First-principles data

Crystal; Space group; Case; Functional; Remark; Result
clean Ir(111) surface; -; gain peak (mostly the symmetric C-H stretch of CH3 bonded to N) in the infrared difference spectrum (after less before, reacting groups only, field normal to the surface, 20 cm-1 line width) of the step Ti(NMe2)4 → Ti(NMe2)3* + NMe2*, 1.0 nm² supercell; r²SCAN+rVV10; "such values missed their lab check in r2SCAN+rVV10; the product may have lower forms"; ν̃_harm 2922 cm-1
molybdenum; Im-3m, cubic; cleavage through a sheet of Hf on Mo sites in the (100) plane, Hf coverage 2.52 atoms nm⁻² or 1 per 4 primitive 1×1 cells, no net cell charge, cleavage through a 1.58 Å interlayer gap; r²SCAN+rVV10 on r²SCAN geometries; "not checked against measurements; r2SCAN probably overstates the clean faces' magnetism"; relaxed work of separation W_sep (both surfaces combined) 7.22 J/m2
the reaction CHCHCCH(O)CH2CH2CC* + O* → CHCHCCH(O)CH2CHCC* + OH* on Rh(100); -; -; rev-vdW-DF2; -; "C-H bond length in the transition state (breaking bond) 1.40 Å; hydrogen-oxygen distance in the activated complex (bond being formed) 1.20 Å; imaginary frequency of the transition state (magnitude, rigid slab) 1308 cm-1; net QTAIM charge on the adsorbate in the transition state -1.68 e; ZPE difference between transition state and initial state -0.14 eV"
hydroxylated m-HfO2(-111) surface with terminal OH, bridging OH and H2O coverages of 2.3, 2.3 and 2.3 nm⁻²; -; "surface O atom (bonded to Hf, and to Ta of the adsorbate; accepting an H bond from O; 0.3 Å below the adsorbate-free surface's top heavy atom) beside the adsorbed product of the step O-H* + Ta(NMe2)5 → O-Ta(NMe2)4* + HNMe2, adsorbed at an areal density of 0.76/nm²"; HSE06 ΔSCF on r²SCAN+rVV10 geometries; "its lab check passed, but had no case like this; the product may have lower forms"; "E_B(O 1s) (adsorbate-free surface E_vac = 0, calibrated to one experimental line) 534.77 eV; E_B(O 1s) − E_B(substrate O 1s) 0.05 eV"
monoclinic zirconia; -; Ti_Zr-La_Zr pair, charge -2, spin 1/2, about C1 symmetry, nucleus: Zr with 7 O at 2.06 to 2.23 Å, 3.27 Å from the atom with the most spin; PBEsol on HSE06 geometries; -; net spin within the atom's Voronoi cell 0.000 electrons
non-crystalline In–Ga–Zn oxide with [In]:[Ga]:[Zn] = 3:1:2; -; "In atom (bonded to 6 O; 3.76 Å from the defect) at an O vacancy holding two H (charge 0; as two H on metals; the missing O was bonded to 2 In, 1 Ga and 1 Zn; nearest metals In at 2.0 Å, In at 2.2 Å, Ga at 2.3 Å, Zn at 2.8 Å and Ga at 3.3 Å)"; HSE06 on r²SCAN geometries; "such values missed their lab check, which had only other elements; a learned potential made the glass; includes a lasting rearrangement of the glass"; C_Q(¹¹⁵In) -316 MHz
tantalum nitride; P-6m2, hexagonal; vacancy-mediated migration of beryllium, occupying the N lattice site, associated with a missing N atom; r2SCAN; -; "Q_Bader(Be), lowest-energy state 1.06 e; μ(Be) in the lowest-energy state 0.05 μ_B; defect-induced volume change upon relaxation, lowest-energy state 5.5 Å³; minimum Be-Ta distance in the ground state 2.24 Å"
interstitial O2 molecule in amorphous In-Ga-Zn oxide (In:Ga:Zn = 1:1:2); -; at a site beside a void where it rests at charge 0 as a triplet O2 molecule, with O bonded to Zn at 2.38 Å, Zn at 2.41 Å, and O bonded to no metal; DD-PBE0; "a learned potential made the glass; not checked against measurements, and a related check on crystals missed; one site in one model"; correlation energy U including structural relaxation -0.11 eV